Computed values

According to r²SCAN, a Ga atom (bonded to 4 O; 3.55 Å from the defect) at interstitial H (charge -1; as H on metal; nearest metals Zn at 1.6 Å, Zn at 2.0 Å, Zn at 3.2 Å, Ga at 3.2 Å and Zn at 3.5 Å) in amorphous Ga-Zn oxide (Ga:Zn = 1:1) (remark: not checked against measurements; a learned potential made the glass; usually not the lowest form at this charge; without the cell's charged background, about 0.2 eV higher per unit of positive charge; with the core hole its sign may differ) has a Ga 1s binding energy shift without final-state effects, relative to the Ga average in the defect-free film of -0.05 eV and a change in the atom's initial-state Ga 1s binding energy on introducing the defect of 0.10 eV.